Calculated properties

Task: estimate the r2SCAN + harmonic transition-state theory result for an O vacancy near the interface of orthorhombic Hf0.5Zr0.5O2(100) on amorphous Al2O3 (0.7 Å into the amorphous Al2O3 from interface 1, total charge +1, reaction: H in the O vacancy → the vacancy + H on a nearby anion) (remark: one path at one site in one model; only H's modes are counted; no tunnelling; not checked against measurements).
Answer: kinetic isotope effect on the forward rate, hydrogen over deuterium (at 125 °C) 1.7, kinetic isotope effect on the forward rate, hydrogen over deuterium (at 400 °C) 1.5, kinetic isotope effect on the reverse rate, hydrogen over deuterium (at 125 °C) 3.0 and kinetic isotope effect on the reverse rate, hydrogen over deuterium (at 400 °C) 2.0

Task: estimate the hybrid DFT (HSE06) result for V_O with added N near the a-Al$_2$O$_3$/a-InGa$_3$Zn$_2$O$_8$ interface (at a depth of 0.4 Å in amorphous Al$_2$O$_3$ from interface 2) (remark: one site in one model; this method missed its lab check).
Answer: isotropic N-14 hyperfine coupling of the atom with the most spin (charge state 0) 21.1 MHz

Task: estimate the rev-vdW-DF2 result for the reaction BH2N(CH3)2* → N(CH3)2* + BH2* on Mo(321) (remark: not checked against measurements).
Answer: reaction energy (each species adsorbed separately) -0.59 eV

Q: What does PBE0-D3(BJ)//ωB97X-D3(BJ) give for the gas-phase dissociation SiBr(OMe) → SiBr + OCH3 (remark: not checked against measurements)?
A: The bond dissociation energy at 0 K is 4.51 eV.

Q: What does optB88-vdW//rev-vdW-DF2 give for the reaction CH2NH2* → CH2NH* + H* on Si-terminated IrSi(011) (axes b < a < c) (remark: the same calculation in rev-vdW-DF2 missed its lab check)?
A: The activation barrier from the adsorbed reactant is 1.00 eV.

Q: What does LAK on r2SCAN geometries give for an O atom (neighbours Ga at 1.80 Å (which has 4 O), In at 2.05 Å (5 O), In at 2.21 Å (5 O); 3.08 Å from the defect) at interstitial H (charge -1; as H on metal; nearest metals In at 1.8 Å, In at 2.8 Å, Zn at 3.1 Å, Ga at 3.1 Å and Zn at 3.3 Å) in amorphous InGaZnO4 (cooled at 270 K/ps) (remark: such values missed their lab check; a learned potential made the glass; usually not the lowest form at this charge)?
A: The quadrupole coupling C_Q of ¹⁷O is 4.99 MHz and the field-gradient asymmetry η is 0.54.

Q: What does HSE06 on r2SCAN+rVV10 geometries give for anion-substituted rock-salt Al$_{0.75}$Sc$_{0.25}$N with O on 12.5% of the anion sublattice and compensating vacancies on 4.17% of the cation sublattice (zero stress, one Al$_{34}$Sc$_{12}$N$_{42}$O$_6$ special quasirandom structure (SQS)) (remark: this method missed its lab check)?
A: The calculated band gap (counting any defect levels) is 3.20 eV.

Task: estimate the r2SCAN+rVV10 with HSE06 band edges result for Ni at the W position in 2H-WSe$_2$ (space group P6$_3$/mmc) (Δμ$_i$ = 0 for all elements, relative to the elemental phases) (remark: not checked against measurements).
Answer: formation energy with Fermi level in mid gap 3.42 eV and most stable charge with Fermi level in mid gap -1 e